{"formula": "bare TiN(100)", "case": "tris(acetylacetonato)iridium adsorbed, 1.78 nm² cell", "xc": "r²SCAN+rVV10", "remark": "the adsorbed molecule has a nearly broken bond", "shortest distance from the molecule's O to the surface's Ti [Å]": 2.00, "shortest distance from the molecule's Ir to the surface's N [Å]": 2.13, "shortest distance from the molecule's C to the surface's Ti [Å]": 2.42, "elongation of the molecule's most stretched Ir-O bond on adsorption [%]": 137, "net Bader charge of the adsorbed molecule [e]": -1.69}